the (001) monoclinic Ag2CuIn4 surface [C2/m, #12] (10.8 Å film) was studied in r2SCAN, where its ⟨dNN⟩ equals 2.678 Å, its film thickness measured between the outermost atomic centers equals 8.680 Å and its minimum interatomic distance equals 2.662 Å. Within HSE06, the (11-20) rhombohedral ordered GeS0.4Se0.4Te0.2 surface [R3m, #160] (7.8 Å film) is found to have a ⟨dNN⟩ of 2.506 Å, a film thickness measured between the outermost atomic centers of 6.388 Å and a minimum interatomic distance of 2.325 Å. The (11-20) surface of BaCaAu2As2 [P-3m1] (11.1 Å film) was studied in PBEsol, where its ⟨dNN⟩ equals 2.748 Å, its film thickness measured between the outermost atomic centers equals 9.182 Å and its minimum interatomic distance equals 2.520 Å. Within r2SCAN, the (100) triclinic Ta8Nb5 surface [P-1, #2] (15.7 Å film) is found to have a ⟨dNN⟩ of 2.761 Å, a film thickness measured between the outermost atomic centers of 14.81 Å and a minimum interatomic distance of 2.570 Å. Within r2SCAN, the (100) tetragonal MgGa2SiAs4 surface [I-42m, #121] (8.7 Å film) is found to have a ⟨dNN⟩ of 2.424 Å, a film thickness measured between the outermost atomic centers of 8.514 Å and a minimum interatomic distance of 2.356 Å. the (010) monoclinic Cu2I3 surface [Cc, #9] (18.4 Å film) was studied in r2SCAN, where its ⟨dNN⟩ equals 2.536 Å, its film thickness measured between the outermost atomic centers equals 16.97 Å and its minimum interatomic distance equals 2.474 Å. Within HSE06, the (100) tetragonal Tl2MnSiSe4 surface [I-42m, #121] (4.0 Å film) (remark: not the ground state) is found to have a ⟨dNN⟩ of 2.581 Å, a film thickness measured between the outermost atomic centers of 2.448 Å and a minimum interatomic distance of 2.299 Å. The (110) surface of CaRu2Ga3 [Cmcm] (6.0 Å film) was studied in r2SCAN, where its ⟨dNN⟩ equals 2.541 Å, its film thickness measured between the outermost atomic centers equals 5.926 Å and its minimum interatomic distance equals 2.440 Å. the (10-10) rhombohedral ordered W0.625Mo0.375 surface [R32, #155] (4.1 Å film) was studied in r2SCAN, where its ⟨dNN⟩ equals 2.481 Å, its film thickness measured between the outermost atomic centers equals 2.378 Å and its minimum interatomic distance equals 2.402 Å. Within r2SCAN, the (100) monoclinic Hf2Nb3C2N3 surface [C2/m, #12] (4.6 Å film) is found to have a ⟨dNN⟩ of 2.046 Å, a film thickness measured between the outermost atomic centers of 3.481 Å and a minimum interatomic distance of 1.972 Å. Within r2SCAN, the (110) cubic MoMnIrSi surface [F-43m, #216] (6.3 Å film) (remark: doubtful) is found to have a ⟨dNN⟩ of 2.543 Å, a film thickness measured between the outermost atomic centers of 4.563 Å and a minimum interatomic distance of 2.507 Å. Within r2SCAN, the (0001) rhombohedral V4Mo surface [R-3m, #166] (17.4 Å film) is found to have a ⟨dNN⟩ of 2.515 Å, a film thickness measured between the outermost atomic centers of 15.93 Å and a minimum interatomic distance of 2.340 Å. Within r2SCAN, the (10-10) hexagonal Hf3PtAl3Ge2 surface [P-62m, #189] (17.6 Å film) is found to have a ⟨dNN⟩ of 2.629 Å, a film thickness measured between the outermost atomic centers of 16.04 Å and a minimum interatomic distance of 2.510 Å. Within r2SCAN, the (110) tetragonal Ti4AuZn surface [P4/mmm, #123] (4.2 Å film) is found to have a ⟨dNN⟩ of 2.648 Å, a film thickness measured between the outermost atomic centers of 3.275 Å and a minimum interatomic distance of 2.619 Å. Within r2SCAN, the (11-20) rhombohedral ZrNb3C3 surface [R3m, #160] (6.3 Å film) is found to have a ⟨dNN⟩ of 2.089 Å, a film thickness measured between the outermost atomic centers of 5.098 Å and a minimum interatomic distance of 1.998 Å. Within r2SCAN, the (001) tetragonal Hf2Sb surface [I4/mmm, #139] (18.9 Å film) is found to have a ⟨dNN⟩ of 3.011 Å, a film thickness measured between the outermost atomic centers of 17.21 Å and a minimum interatomic distance of 2.979 Å. the (11-20) 3R-CuAlO2 surface (7.1 Å film) was studied in HSE06, where its ⟨dNN⟩ equals 1.822 Å, its film thickness measured between the outermost atomic centers equals 5.848 Å and its minimum interatomic distance equals 1.755 Å. the (0001) trigonal Ti6Bi2N surface [P-3m1, #164] (19.2 Å film) was studied in r2SCAN, where its ⟨dNN⟩ equals 2.272 Å, its film thickness measured between the outermost atomic centers equals 17.62 Å and its minimum interatomic distance equals 2.045 Å. the (110) tetragonal ScZr4N5 surface [I4/m, #87] (10.1 Å film) was studied in r2SCAN, where its ⟨dNN⟩ equals 2.179 Å, its film thickness measured between the outermost atomic centers equals 9.100 Å and its minimum interatomic distance equals 2.071 Å. the (110) rock-salt HoSb surface (4.3 Å film) was studied in PBEsol, where its ⟨dNN⟩ equals 3.017 Å, its film thickness measured between the outermost atomic centers equals 2.727 Å and its minimum interatomic distance equals 3.017 Å. the (11-20) rhombohedral Pt2AgCu4 surface [R3m, #160] (4.0 Å film) was studied in r2SCAN, where its ⟨dNN⟩ equals 2.502 Å, its film thickness measured between the outermost atomic centers equals 2.956 Å and its minimum interatomic distance equals 2.360 Å. Within HSE06, the (11-20) trigonal ordered Mg0.25Cd0.75S0.75Se0.25 surface [P3m1, #156] (8.3 Å film) is found to have a ⟨dNN⟩ of 2.475 Å, a film thickness measured between the outermost atomic centers of 6.988 Å and a minimum interatomic distance of 2.375 Å. Within r2SCAN, the (010) surface of Ti4CoAl3 [Cm] (4.5 Å film) is found to have a ⟨dNN⟩ of 2.545 Å, a film thickness measured between the outermost atomic centers of 3.684 Å and a minimum interatomic distance of 2.379 Å. the (100) orthorhombic ordered Cd0.2Zn0.8Se0.2Te0.8 surface [Imm2, #44] (8.6 Å film) was studied in HSE06, where its ⟨dNN⟩ equals 2.561 Å, its film thickness measured between the outermost atomic centers equals 7.126 Å and its minimum interatomic distance equals 2.403 Å. The (11-20) surface of MgPb2S2Se [P3m1] (10.1 Å film) was studied in HSE06, where its ⟨dNN⟩ equals 2.635 Å, its film thickness measured between the outermost atomic centers equals 8.836 Å and its minimum interatomic distance equals 2.452 Å. Within r2SCAN, the (110) tetragonal NiAu4Zn3 surface [P4/mmm, #123] (6.6 Å film) is found to have a ⟨dNN⟩ of 2.651 Å, a film thickness measured between the outermost atomic centers of 4.726 Å and a minimum interatomic distance of 2.581 Å. the (110) cubic NiAlGe surface [F-43m, #216] (3.9 Å film) was studied in r2SCAN, where its ⟨dNN⟩ equals 2.371 Å, its film thickness measured between the outermost atomic centers equals 2.003 Å and its minimum interatomic distance equals 2.359 Å. Within r2SCAN, the (010) orthorhombic Sc6NiGa5 surface [Cmmm, #65] (6.9 Å film) is found to have a ⟨dNN⟩ of 2.832 Å, a film thickness measured between the outermost atomic centers of 5.031 Å and a minimum interatomic distance of 2.796 Å. the (010) orthorhombic ordered Hf0.5Zr0.5Ge surface [Pmc21, #26] (10.7 Å film) was studied in r2SCAN, where its ⟨dNN⟩ equals 2.660 Å, its film thickness measured between the outermost atomic centers equals 9.854 Å and its minimum interatomic distance equals 2.574 Å. A (110)-oriented film of La3AuZn2 (about 8 Å thick, with Cu for the outermost Au) was studied in PBEsol, where its ⟨dNN⟩ equals 3.081 Å, its z_max − z_min of the atomic positions equals 5.142 Å and its distance from a substituted site to the nearest host atom in the film equals 2.933 Å. Within r2SCAN, the (100) orthorhombic TaNb2Ru5 surface [Pbam, #55] (5.4 Å film) is found to have a ⟨dNN⟩ of 2.528 Å, a film thickness measured between the outermost atomic centers of 4.267 Å and a minimum interatomic distance of 2.433 Å. Within r2SCAN, the (110) surface of zinc-blende CdSe [F-43m] (10.8 Å film) is found to have a ⟨dNN⟩ of 2.617 Å, a film thickness measured between the outermost atomic centers of 9.046 Å and a minimum interatomic distance of 2.587 Å.